{"formula": "Al₄PAsSb₂", "sg": "Cm", "xc": "PET-OMAD-S (machine-learned potential)", "formation energy [eV per atom]": -0.3}
{"formula": "Ge₇Si", "sg": "P3m1", "xc": "GFN1-xTB (tight binding)", "volume [Å³ per atom]": 24}
{"formula": "Ga₄Al₄NP₇", "sg": "Cm", "xc": "rev-vdW-DF2", "remark": "doubtful: the gap is so narrow that the bands may be inverted", "mean electron effective mass [electron masses]": 0.15}
{"formula": "Au₄In₇Bi", "sg": "Amm2", "xc": "optB88-vdW", "remark": "doubtful: it includes the strain energy of another functional's geometry", "formation energy [eV per atom]": -0.2}